Calculated properties

When a germanium dangling bond back-bonded to three germanium atoms near the interface of SiO2 with Ge(001) (1.1 Å into the Ge from interface 2, total charge 0, reaction: Ge-H → bare Ge + H in a nearby bond) is calculated with RPBE + transition-state theory with a kT/h prefactor (remark: one path at one site in one model; the products have a lower arrangement; not checked against measurements), the log10 of the reverse-reaction rate per second with zero-point vibrational energy correction, 125 °C is 8.0 and the log10 of the reverse-reaction rate per second with zero-point vibrational energy correction, 400 °C is 10.3.
We ran HSE06 + transition-state theory with a kT/h prefactor on near-interfacial oxygen vacancy in the HfO2/Si(001) system (1.1 Å into the amorphous HfO2 from interface 1, the upper (001) face of Si against HfO2, total charge 0, reaction: the O vacancy + H2 → 2 H on its cations) (remark: one path at one site in one model; the bonds that change differ from those named; an end point may not be fully relaxed; more than one step, with one saddle converged; the path dips below its end; not checked against measurements) and found that its log10 of the reverse-reaction rate per second with zero-point vibrational energy correction, 125 °C is 0.3 and its log10 of the reverse-reaction rate per second with zero-point vibrational energy correction, 400 °C is 5.7.
When a C dangling bond (backed by three Si) near the interface of SiO2 on the polar faces of 4H-SiC (model 2) (0.8 Å into the 4H-SiC from interface 2, the C face, (000-1), of 4H-SiC against SiO2, total charge 0, reaction: C• + H2 → C-H + H) is calculated with HSE06 + transition-state theory with a kT/h prefactor (remark: one path at one site in one model; this method missed its lab check), the log10 of the reverse-reaction rate per second with zero-point vibrational energy correction, 125 °C is 10.6 and the log10 of the reverse-reaction rate per second with zero-point vibrational energy correction, 400 °C is 11.7.
We ran LC-ωPBE + transition-state theory with a kT/h prefactor on a Si dangling bond (backed by three Si, a centre of the Pb family) near the interface of SiO2 on biaxially strained Si0.75Ge0.25(110) (in-plane lattice constant of Si) (0.7 Å into the Si0.75Ge0.25 from interface 2, total charge 0, reaction: Si• + H2O → Si-OH + H) (remark: one path at one site in one model; the bonds that change differ from those named; the released atom ends up bonded, not free; the products have a lower arrangement; not checked against measurements) and found that its log10 of the reverse-reaction rate per second with zero-point vibrational energy correction, 125 °C is 6.1 and its log10 of the reverse-reaction rate per second with zero-point vibrational energy correction, 400 °C is 9.1.
We ran HISS + transition-state theory with a kT/h prefactor on a regular Hf-O bond near the interface of HfO2 on Ge(001) (1.8 Å into the amorphous HfO2 from interface 1, the upper (001) face of Ge against HfO2, total charge 0, reaction: among the atoms of Hf-O + H2O, a step that breaks Ge-Ge, O-Hf, O-Hf, Hf-O and O-H and forms Ge-O, Hf-O, Hf-O and O-H) (remark: one path at one site in one model; a more direct path may be much lower; an end point may not be fully relaxed; r2SCAN's zero-point terms may not suit the hybrids; not checked against measurements) and found that its log10 of the reverse-reaction rate per second with zero-point vibrational energy correction, 125 °C is -16.7 and its log10 of the reverse-reaction rate per second with zero-point vibrational energy correction, 400 °C is -4.4.
We ran RPBE + transition-state theory with a kT/h prefactor on a near-interface Si dangling bond with three O neighbours in SiO2/Si(001) (model 3) (3.6 Å into the amorphous SiO2 from interface 2, total charge 0, reaction: Si• + H2O → Si-OH + H) (remark: one path at one site in one model; the bonds that change differ from those named; the products have a lower arrangement; not checked against measurements) and found that its log10 of the reverse-reaction rate per second with zero-point vibrational energy correction, 125 °C is 5.2 and its log10 of the reverse-reaction rate per second with zero-point vibrational energy correction, 400 °C is 8.6.
When a Si DB backed by three O atoms near the Si0.5Ge0.5(001)/SiO2 interface, Si0.5Ge0.5 strained to Si (3.6 Å into the amorphous SiO2 from interface 2, total charge 0, reaction: Si-H + HF → Si-F + H2) is calculated with r²SCAN + transition-state theory with a kT/h prefactor (remark: one path at one site in one model; not checked against measurements), the log10 of the reverse-reaction rate per second with zero-point vibrational energy correction, 125 °C is -21.4 and the log10 of the reverse-reaction rate per second with zero-point vibrational energy correction, 400 °C is -7.1.
We ran r²SCAN + transition-state theory with a kT/h prefactor on a Si dangling bond with two Ge back bonds and one O back bond near the interface between a HfO2/SiO2 stack and Si0.75Ge0.25(001) strained to the Si lattice constant (0.4 Å into the Si0.75Ge0.25 from interface 4, the lower (001) face of Si0.75Ge0.25 against SiO2, total charge 0, reaction: Si-H + H2S → Si-SH + H2) (remark: one path at one site in one model; the products have a lower arrangement; not checked against measurements) and found that its log10 of the reverse-reaction rate per second with zero-point vibrational energy correction, 125 °C is 0.3 and its log10 of the reverse-reaction rate per second with zero-point vibrational energy correction, 400 °C is 5.7.
When a regular In-O bond near the interface of Al2O3 on cation-terminated In0.5Ga0.5As(001) (0.5 Å into the amorphous Al2O3 from interface 1, the upper cation-terminated (001) face of In0.5Ga0.5As against Al2O3, total charge 0, reaction: among the atoms of In-O + HF, a step that breaks In-O and F-H and forms O-H) is calculated with HSE06 + transition-state theory with a kT/h prefactor (remark: one path at one site in one model; a more direct path may be much lower; not checked against measurements), the log10 of the reverse-reaction rate per second with zero-point vibrational energy correction, 125 °C is -0.5 and the log10 of the reverse-reaction rate per second with zero-point vibrational energy correction, 400 °C is 5.2.
We ran LC-ωPBE + transition-state theory with a kT/h prefactor on an In dangling bond (back-bonded to two P and one O) near the Al2O3/In-terminated InP(001) interface (0.4 Å into the InP from interface 2, the lower cation-terminated (001) face of InP against Al2O3, total charge 0, reaction: In• + HCl → In-Cl + H) (remark: one path at one site in one model; the dangling bond's spin starts on another atom; the released atom ends up bonded, not free; may include a change elsewhere in the stack; not checked against measurements) and found that its log10 of the reverse-reaction rate per second with zero-point vibrational energy correction, 125 °C is -9.0 and its log10 of the reverse-reaction rate per second with zero-point vibrational energy correction, 400 °C is 0.2.
We ran HSE06 + transition-state theory with a kT/h prefactor on a Si dangling bond (backed by two Si and one O) near the interface of HfSiO4 on Si(001) (0.7 Å into the Si from interface 1, the upper (001) face of Si against HfSiO4, total charge +1, reaction: Si-H + H in a bond of the channel → bare Si + H2) (remark: one path at one site in one model; this method missed its lab check) and found that its log10 of the reverse-reaction rate per second with zero-point vibrational energy correction, 125 °C is 4.4 and its log10 of the reverse-reaction rate per second with zero-point vibrational energy correction, 400 °C is 8.1.
We ran r²SCAN+rVV10 + transition-state theory with a kT/h prefactor on a regular Si-Si bond near the interface of SiO2 on relaxed Si0.25Ge0.75(001) (0.7 Å into the Si0.25Ge0.75 from interface 2, total charge 0, reaction: Si-Si + H2O → Si-OH + H-Si) (remark: one path at one site in one model; the bonds that change differ from those named; not checked against measurements) and found that its log10 of the reverse-reaction rate per second with zero-point vibrational energy correction, 125 °C is -5.6 and its log10 of the reverse-reaction rate per second with zero-point vibrational energy correction, 400 °C is 2.2.